Calculated properties

1. Sc4Ru3Co in Fmmm: DFT (r2SCAN) calculated E$_g$ 0.00 eV
2. titanium tantalum gallium carbide Ti$_3$TaGa$_2$C$_2$ in P3m1, No. 156, (11-20) surface plane, 6.1 Å film: hybrid DFT (HSE06) calculated E$_g$ 0.00 eV
3. LaAu4 in I4/mmm, (001) surface, 4.8 Å film: hybrid DFT (HSE06) calculated E$_g$ 0.00 eV
4. lithium palladium bromide Li$_2$PdBr$_6$ in P-31m, No. 162: HSEsol calculated E$_g$ 2.14 eV